Computed values

With r²SCAN, we obtain for Pd9CuIn2 [P4/mmm] a volume of 15.4 Å³/atom.